r2SCAN+rVV10 shifted to the HSE06 gap predicts that C9H24Cl2N2O (space group P-1) has an optical absorption edge at 1 μm⁻¹ (direct transitions only) of 7.02 eV, a computed absorption onset energy minus bandgap of 0.10 eV, an optical absorption edge at 10 μm⁻¹ (direct transitions only) of 7.61 eV, a direct absorption coefficient at 589 nm of 0.00 per μm and an ideal solar cell efficiency for a 0.5 μm thick absorber with direct absorption only of 0.0 %. r2SCAN shifted to the HSE06 gap predicts that ZrTiO4 (zirconium titanate) (space group Cmmm) has an optical absorption edge at 1 μm⁻¹ (direct transitions only) of 4.37 eV, a computed absorption onset energy minus bandgap of 0.68 eV, an optical absorption edge at 10 μm⁻¹ (direct transitions only) of 4.66 eV, a direct absorption coefficient at 589 nm of 0.00 per μm and an ideal solar cell efficiency for a 0.5 μm thick absorber with direct absorption only of 0.0 %. r2SCAN+rVV10 shifted to the HSE06 gap gives K3YAc2S6 (space group C2/m) an optical absorption edge at 1 μm⁻¹ (direct transitions only) of 3.83 eV, a computed absorption onset energy minus bandgap of 0.21 eV, an optical absorption edge at 10 μm⁻¹ (direct transitions only) of 4.02 eV, a direct absorption coefficient at 589 nm of 0.00 per μm and an ideal solar cell efficiency for a 0.5 μm thick absorber with direct absorption only of 0.2 %. r2SCAN+U shifted to the HSE06 gap gives Rb3UCl6 (space group P21/c) an optical absorption edge at 1 μm⁻¹ (direct transitions only) of 3.30 eV, a computed absorption onset energy minus bandgap of 0.32 eV, an optical absorption edge at 10 μm⁻¹ (direct transitions only) of 3.35 eV, a direct absorption coefficient at 589 nm of 0.00 per μm and an ideal solar cell efficiency for a 0.5 μm thick absorber with direct absorption only of 1.9 %. r2SCAN+U shifted to the HSE06 gap predicts that BaFe2(SeO3)4 (space group P2/c) has an optical absorption edge at 1 μm⁻¹ (direct transitions only) of 3.60 eV, a computed absorption onset energy minus bandgap of 0.09 eV, an optical absorption edge at 10 μm⁻¹ (direct transitions only) of 3.89 eV, a direct absorption coefficient at 589 nm of 0.00 per μm and an ideal solar cell efficiency for a 0.5 μm thick absorber with direct absorption only of 0.9 %. r2SCAN+rVV10 shifted to the HSE06 gap gives C6H6N2O (space group P21/c) an optical absorption edge at 1 μm⁻¹ (direct transitions only) of 4.92 eV, a computed absorption onset energy minus bandgap of 0.20 eV, an optical absorption edge at 10 μm⁻¹ (direct transitions only) of 5.09 eV, a direct absorption coefficient at 589 nm of 0.00 per μm and an ideal solar cell efficiency for a 0.5 μm thick absorber with direct absorption only of 0.0 %. r2SCAN+rVV10 shifted to the HSE06 gap gives C10H10Cl10Cu3N2 (space group P-1) an optical absorption edge at 1 μm⁻¹ (direct transitions only) of 3.06 eV, a computed absorption onset energy minus bandgap of 0.23 eV, an optical absorption edge at 10 μm⁻¹ (direct transitions only) of 3.09 eV, a direct absorption coefficient at 589 nm of 0.00 per μm and an ideal solar cell efficiency for a 0.5 μm thick absorber with direct absorption only of 3.0 %. r2SCAN shifted to the HSE06 gap predicts that ZnTa2O6 (space group P42/mnm) has an optical absorption edge at 1 μm⁻¹ (direct transitions only) of 4.82 eV, a computed absorption onset energy minus bandgap of 0.31 eV, an optical absorption edge at 10 μm⁻¹ (direct transitions only) of 5.02 eV, a direct absorption coefficient at 589 nm of 0.00 per μm and an ideal solar cell efficiency for a 0.5 μm thick absorber with direct absorption only of 0.0 %. r2SCAN shifted to the HSE06 gap predicts that SrCuAs2O7 (space group P21/c) has an optical absorption edge at 1 μm⁻¹ (direct transitions only) of 4.48 eV, a computed absorption onset energy minus bandgap of 0.13 eV, an optical absorption edge at 10 μm⁻¹ (direct transitions only) of 4.63 eV, a direct absorption coefficient at 589 nm of 0.00 per μm and an ideal solar cell efficiency for a 0.5 μm thick absorber with direct absorption only of 0.0 %. r2SCAN shifted to the HSE06 gap with spin–orbit coupling gives RbSrI2Br (space group P4/mmm) an optical absorption edge at 1 μm⁻¹ (direct transitions only) of 4.54 eV, a computed absorption onset energy minus bandgap of 0.27 eV, an optical absorption edge at 10 μm⁻¹ (direct transitions only) of 5.31 eV, a direct absorption coefficient at 589 nm of 0.00 per μm and an ideal solar cell efficiency for a 0.5 μm thick absorber with direct absorption only of 0.0 %. r2SCAN shifted to the HSE06 gap gives LiNbTe3O12 (space group P2) an optical absorption edge at 1 μm⁻¹ (direct transitions only) of 4.21 eV, a computed absorption onset energy minus bandgap of 0.56 eV, an optical absorption edge at 10 μm⁻¹ (direct transitions only) of 4.91 eV, a direct absorption coefficient at 589 nm of 0.00 per μm and an ideal solar cell efficiency for a 0.5 μm thick absorber with direct absorption only of 0.0 %. r2SCAN+rVV10 shifted to the HSE06 gap predicts that C3HClS3 (space group P21/c) has an optical absorption edge at 1 μm⁻¹ (direct transitions only) of 3.08 eV, a computed absorption onset energy minus bandgap of 0.06 eV, an optical absorption edge at 10 μm⁻¹ (direct transitions only) of 3.20 eV, a direct absorption coefficient at 589 nm of 0.00 per μm and an ideal solar cell efficiency for a 0.5 μm thick absorber with direct absorption only of 3.7 %. r2SCAN shifted to the HSE06 gap gives CaRhIO6 (space group P-31c) an optical absorption edge at 1 μm⁻¹ (direct transitions only) of 3.69 eV, a computed absorption onset energy minus bandgap of 0.24 eV, an optical absorption edge at 10 μm⁻¹ (direct transitions only) of 3.73 eV, a direct absorption coefficient at 589 nm of 0.00 per μm and an ideal solar cell efficiency for a 0.5 μm thick absorber with direct absorption only of 0.6 %. r2SCAN+U+rVV10 shifted to the HSE06 gap gives NH4FeCl4 (space group I41/a) an optical absorption edge at 1 μm⁻¹ (direct transitions only) of 3.72 eV, a computed absorption onset energy minus bandgap of 0.08 eV, an optical absorption edge at 10 μm⁻¹ (direct transitions only) of 3.82 eV, a direct absorption coefficient at 589 nm of 0.00 per μm and an ideal solar cell efficiency for a 0.5 μm thick absorber with direct absorption only of 0.5 %. r2SCAN+rVV10 shifted to the HSE06 gap predicts that As2S3O12 (space group P21/c) has an optical absorption edge at 1 μm⁻¹ (direct transitions only) of 6.61 eV, a computed absorption onset energy minus bandgap of 0.12 eV, an optical absorption edge at 10 μm⁻¹ (direct transitions only) of 6.93 eV, a direct absorption coefficient at 589 nm of 0.00 per μm and an ideal solar cell efficiency for a 0.5 μm thick absorber with direct absorption only of 0.0 %. r2SCAN shifted to the HSE06 gap with spin–orbit coupling gives Pb2Cl3F (space group C2/m) an optical absorption edge at 1 μm⁻¹ (direct transitions only) of 3.96 eV, a computed absorption onset energy minus bandgap of 0.21 eV, an optical absorption edge at 10 μm⁻¹ (direct transitions only) of 4.31 eV, a direct absorption coefficient at 589 nm of 0.00 per μm and an ideal solar cell efficiency for a 0.5 μm thick absorber with direct absorption only of 0.1 %.